Simulation summary

When CaPd2P2 (calcium palladium phosphide) (space group I4/mmm) (+3% biaxial strain in the (001) plane, other dimensions held) is calculated with GGA-PBEsol, the DOS within ~0.2 eV of EF is 0.367 states/eV per atom, the total energy per atom referenced to zero strain is 21.77 meV per atom and the average of the two in-plane principal stresses (tension taken as positive) is 6.732 GPa.

We ran TPSS on Sr2TiNbO6 (space group P4/mmm) and found that its DOS within ~0.2 eV of EF is 0.219 states/eV per atom.

When the Ag-Cu-Sn compound Ag3Cu3Sn2 (space group Pm) is calculated with GGA-PBEsol, the DOS within ~0.2 eV of EF is 0.288 states/eV per atom.

When TiMoSi4 (titanium molybdenum silicide) (space group Amm2) (+3% biaxial strain in the (001) plane) is calculated with rev-vdW-DF2, the DOS within ~0.2 eV of EF is 0.711 states/eV per atom.

When the Au-Ag-Pd-In compound AuAgPd2In2 (space group P-6m2) (on the lattice of AuAgCu2In2) is calculated with GGA-PBEsol (remark: doubtful), the DOS within ~0.2 eV of EF is 0.356 states/eV per atom.

We ran GGA-PBE on the Ti-Ag compound Ti3Ag (space group Pm-3m) (+1% biaxial strain in the (001) plane) and found that its DOS within ~0.2 eV of EF is 1.693 states/eV per atom, its average band velocity magnitude at EF is 1.633 10⁵ m/s, its spin polarization near the Fermi level is -14.99 %, its maximum spin magnetic moment on a single atom is 0.242 Bohr magnetons, its total energy per atom referenced to zero strain is 0.980 meV per atom and its average of the two in-plane principal stresses (tension taken as positive) is 1.027 GPa.

When Fe5Pt2Ni3 (space group P4/mmm) (-1% biaxial strain in the (001) plane) is calculated with GGA-PBEsol, the DOS within ~0.2 eV of EF is 0.695 states/eV per atom, the spin polarization near the Fermi level is -43.45 %, the maximum spin magnetic moment on a single atom is 2.679 Bohr magnetons, the total energy per atom referenced to zero strain is 2.492 meV per atom and the average of the two in-plane principal stresses (tension taken as positive) is -3.375 GPa.

When Ba2BiNbO6 (barium bismuth niobium oxide) (space group P4/mmm) (at 3 GPa) is calculated with WC, the DOS within ~0.2 eV of EF is 0.124 states/eV per atom.

We ran optB88-vdW on Nb4CN3 (space group Imm2) and found that its DOS within ~0.2 eV of EF is 0.382 states/eV per atom.

When ordered Sn0.5Si2.5C (space group Cm) (+1.5% biaxial strain in the (001) plane) is calculated with GFN1-xTB (tight binding), the DOS within ~0.2 eV of EF is 0.160 states/eV per atom and the average of the two in-plane principal stresses (tension taken as positive) is 2.301 GPa.

When the Zr-Hg compound Zr3Hg (space group Pm-3n) is calculated with GGA-PBEsol, the DOS within ~0.2 eV of EF is 0.702 states/eV per atom.

We ran revPBE on RhPt2 (space group P-3m1) and found that its DOS within ~0.2 eV of EF is 1.920 states/eV per atom and its average band velocity magnitude at EF is 3.530 10⁵ m/s.

When ZrSnAs2I2 (space group P2/m) (+1% biaxial strain in the (100) plane) is calculated with DFT-LDA, the DOS within ~0.2 eV of EF is 0.607 states/eV per atom.

We ran GGA-PBEsol on the Zr-Au compound ZrAu2 (space group I4/mmm) (on the lattice of TiAu2) and found that its DOS within ~0.2 eV of EF is 0.464 states/eV per atom, its average band velocity magnitude at EF is 2.566 10⁵ m/s, its ħω_p (directional average) is 2.519 eV, its Drude plasma frequency for light polarized in the basal plane is 2.725 eV, its c-axis unscreened plasma energy is 2.047 eV and its directionally averaged resistivity–mean free path product is 31.76 10⁻¹⁶ Ω m².

When a sheet of VNbS4 (+2% uniaxial strain along a shortest lattice vector) is calculated with WC, the DOS within ~0.2 eV of EF is 0.548 states/eV per atom, the spin polarization near the Fermi level is -31.75 % and the maximum spin magnetic moment on a single atom is 0.899 Bohr magnetons.

We ran GGA-PBEsol on Fe2Rh3In (space group P-3m1) (+0.5% biaxial strain in the (11-20) plane) and found that its DOS within ~0.2 eV of EF is 1.043 states/eV per atom, its spin polarization near the Fermi level is -79.78 %, its maximum spin magnetic moment on a single atom is 3.150 Bohr magnetons, its total energy per atom referenced to zero strain is 0.648 meV per atom and its average of the two in-plane principal stresses (tension taken as positive) is 1.486 GPa.